formula & case & theory & remark & result \\
\hline
polar orthorhombic (Pca21) HfO$_2$ with Gd on 12.5% of the cation sites and compensating vacancies on 3.12% of the O sites & ε$_{biax}$ = +2%, (111) film, one Hf$_{28}$Gd$_4$O$_{62}$ SQS, monodomain, axes: 1 long, 3 along P (P = 0 in fluorite) & DFT (LDA) & not checked against measurements; the polar phase is strongly distorted; functionals disagree widely & d$_{33}$,f along the film normal 5.26 pm/V \\
polar orthorhombic (Pca21) Hf0.5Zr0.5O2 with Ca on 3.12% of the cation sites and compensating vacancies on 1.56% of the O sites & (001) film at +1% biaxial strain, one quasi-random Zr16Hf15CaO63 cell, single domain, axis 1 the long one and 3 along the polarization as counted from fluorite & DFT-PBEsol & not checked against measurements & d$_{33}$,f along the film normal -4.48 pm/V \\
polar orthorhombic (Pca21) Hf0.5Zr0.5O2 with Ge on 6.25% of the cation sites & stress-free, one quasi-random Hf15Zr15Ge2O64 cell, single domain, axis 1 the long one and 3 along the polarization as counted from fluorite & DFT-PBEsol & not checked against measurements & film piezoelectric modulus d33,f under substrate clamping, along c -4.41 pm/V \\
Lu-substituted wurtzite GaN (33.3% cation-site substitution) & (0001) growth plane, +3% biaxial strain, one quasi-random Ga$_{32}$Lu$_{16}$N$_{48}$ simulation cell, free of domain walls & DFT (LDA) & the same calculation in r2SCAN+rVV10 missed its lab check & d$_{33}$,f along the film normal 14.15 pm/V \\
wurtzite-type AlN with calcium substituted on 8.33% and hafnium on 8.33% of the cation sites & (0001) growth plane, +2% biaxial strain, one quasi-random Al$_{40}$Ca$_4$Hf$_4$N$_{48}$ simulation cell, free of domain walls & DFT-r2SCAN & the same calculation in r2SCAN+rVV10 missed its lab check & d$_{33}$,f along the film normal 8.89 pm/V \\
wurtzite GaN with La on 16.7% of the cation sites & (0001) film at -2% biaxial strain, one quasi-random Ga40La8N48 cell, single domain & DFT (LDA) & the same calculation in r2SCAN+rVV10 missed its lab check & d$_{33}$,f along the film normal 2.40 pm/V \\
wurtzite-type AlN with magnesium substituted on 8.33% and hafnium on 8.33% of the cation sites & (0001) growth plane, +1% biaxial strain, one quasi-random Al$_{40}$Mg$_4$Hf$_4$N$_{48}$ simulation cell, free of domain walls & r2SCAN+rVV10 & this method missed its lab check & d$_{33}$,f along the film normal 7.82 pm/V \\
polar Pca2₁ phase of Hf$_{0.5}$Zr$_{0.5}$O$_2$ with 6.25 cat.% Ti & ε$_{biax}$ = -2%, (111) film, one Hf$_{15}$Zr$_{15}$Ti$_2$O$_{64}$ SQS, monodomain, axes: 1 long, 3 along P (P = 0 in fluorite) & DFT (LDA) & not checked against measurements & d$_{33}$,f along the film normal -2.23 pm/V \\
polar orthorhombic (Pca21) Hf0.5Zr0.5O2 with Lu on 6.25% of the cation sites and compensating vacancies on 1.56% of the O sites & (001) film at -2% biaxial strain, one quasi-random Hf15Zr15Lu2O63 cell, single domain, axis 1 the long one and 3 along the polarization as counted from fluorite & DFT-PBEsol & not checked against measurements & d$_{33}$,f along the film normal -1.78 pm/V \\
polar Pca2₁ phase of HfO$_2$ with 6.25 cat.% Ti & ε$_{biax}$ = +1%, (111) film, one Hf$_{30}$Ti$_2$O$_{64}$ SQS, monodomain, axes: 1 long, 3 along P (P = 0 in fluorite) & r2SCAN+rVV10 & not checked against measurements & d$_{33}$,f along the film normal -1.44 pm/V \\
GaN (wurtzite, P6_3mc) & (0001) film, -1% biaxial strain, single-domain & r2SCAN+rVV10 & not checked against measurements & d$_{33}$,f along the film normal 1.62 pm/V \\
polar orthorhombic (Pca21) Hf$_{0.5}$Zr$_{0.5}$O$_2$ with Sb on 12.5% of the cation sites and compensating vacancies on 3.12% of the O sites & stress-free, one Hf$_{14}$Zr$_{14}$Sb$_4$O$_{62}$ SQS, monodomain, 1 = long axis, 3 = polarization direction with fluorite as the nonpolar reference & DFT-HSE06 & not checked against measurements; functionals disagree widely & film piezoelectric modulus d33,f under substrate clamping, along c -12.58 pm/V \\
La-substituted wurtzite Al$_{0.67}$Sc$_{0.33}$N (8.33% cation-site substitution) & (0001) growth plane, -1% biaxial strain, one quasi-random Al$_{28}$Sc$_{16}$La$_4$N$_{48}$ simulation cell, free of domain walls & DFT-r2SCAN & the same calculation in r2SCAN+rVV10 missed its lab check & d$_{33}$,f along the film normal 9.17 pm/V \\
polar orthorhombic (Pca21) ZrO2 with La on 6.25% of the cation sites and compensating vacancies on 1.56% of the O sites & (001) film at +1% biaxial strain, one quasi-random Zr30La2O63 cell, single domain, axis 1 the long one and 3 along the polarization as counted from fluorite & r2SCAN+rVV10 & not checked against measurements & d$_{33}$,f along the film normal -5.89 pm/V \\
wurtzite-type AlN with magnesium substituted on 16.7% and hafnium on 16.7% of the cation sites & (0001) growth plane, 0% biaxial strain, one quasi-random Al$_{32}$Mg$_8$Hf$_8$N$_{48}$ simulation cell, free of domain walls & DFT-PBEsol & the same calculation in r2SCAN+rVV10 missed its lab check & d$_{33}$,f along the film normal 11.73 pm/V \\
wurtzite GaN with Y on 8.33% of the cation sites & (0001) film at +2% biaxial strain, one quasi-random Ga44Y4N48 cell, single domain & DFT-r2SCAN & the same calculation in r2SCAN+rVV10 missed its lab check & d$_{33}$,f along the film normal 4.49 pm/V \\